[r2SCAN+rVV10] amorphous SiO₂ surface with OSiMe3 and OH densities of 2.1 and 2.1 nm⁻², respectively, surface C atom (bonded to 3 H, and to C of the adsorbate; 0.2 Å below the adsorbate-free surface's top heavy atom) beside reacted 2,2,6,6-tetramethyl-3,5-heptanedione (enol) (turned into C12H23O2 (with CH3 from the slab, on Si)), at a coverage of 0.69/nm² (remark: one small patch, and a learned potential made the glass; the surface is metastable, as it has a lower form; other products may be lower): d_C-H = 1.09 Å, d(C–C) to the adsorbate = 1.53 Å
[r2SCAN+rVV10] clean monoclinic HfO₂(001) surface, C atom (bonded to 2 H and C, and to Hf of the surface) of intact adsorbed C2H4, at a coverage of 0.95/nm² (remark: the surface is metastable, as it has a lower form; a bond of the surface opens): d_C-H = 1.10 Å, C-C bond distance = 1.52 Å, length of the C-Hf bond to the substrate = 2.28 Å, vertical distance above the highest heavy atom of the adsorbate-free surface = 0.8 Å